With r2SCAN, we obtain for NiMg2La (Cmcm) a lanthanum 5d occupation number per atom of 2.9, an occupied La 5d band centre relative to EF of -1.72 eV, a lanthanum 4f occupation number per atom of 0.2, an occupied La 4f band centre relative to EF of -1.14 eV, a nickel 3d occupation number per atom of 9.0 and an occupied Ni 3d band centre relative to EF of -1.62 eV.
Calculations on Bi2CaO4 (C2/m) with HSE06 yield a calculated VBM–CBM gap of 2.87 eV.
With r2SCAN, we obtain for CuScGe (Pnma) a CIELAB lightness L* of 77, a redness (a*) of 0.00, a colour coordinate b* of 5 and a CIE 1976 a,b chroma of 5.
Calculations on HgCa2Cs3F9 (P-3m1) with r2SCAN yield a formation enthalpy of -3.23 eV per atom.
With r2SCAN, we obtain for Np2ULi2S6 (C2/m) a formation enthalpy of -1.87 eV per atom.
Calculations on La5AsTe4 (I4/mmm) with r²SCAN+rVV10 (remark: metallic, and in good metals electrons carry most of the heat) yield a r²SCAN Wiedemann-Franz electronic thermal conductivity κel at 300 K of 22 W/m-K, a Pugh's ratio B/G of 2.12, a longitudinal sound velocity vL of 3.96 km s⁻¹, a shear sound velocity of 2.13 km s⁻¹, an average speed of sound of 2.38 km s⁻¹, a ΘD of 221 K and a theoretical minimum κL of 0.45 W/m-K.
Calculations on MnRbCsF6 (F-43m) with r²SCAN+U yield a CBM effective mass of 6.10 mₑ.
Calculations on La6CoIn2 (C2/m) with r2SCAN yield a mass density of 6.51 g/cm³.